First-principles data

We ran DFT (PBEsol) on a neutral Y vacancy (next to 3 Ge and 3 Se) in Y6Ge2Se3S (P-1) (36-atom cell, from the pure elements) (remark: doubtful) and found that its formation enthalpy is 3.92 eV. We ran r2SCAN meta-GGA on v_{Te}[0] (site 1 of 2) in Sc5Te2 (Cmcm) (in the scandium-rich limit, using a cell of 28 atoms) and found that its formation enthalpy is 1.34 eV. We ran vdW-DF-C09 on a neutral As vacancy (site 3 of 7) in In4GaAl2As7 (P1) (28-atom cell, from the pure elements) (remark: doubtful: it includes the strain energy of another functional's geometry) and found that its formation enthalpy is 3.06 eV. We ran HSE06 hybrid DFT on v_{Ga}[0] (8-fold site) in Ga3AgAu4Ca2 (P-4m2) (30-atom cell, μ_i = μ_i(pure element)) (remark: doubtful: it includes the strain energy of another functional's geometry) and found that its formation enthalpy is 1.13 eV.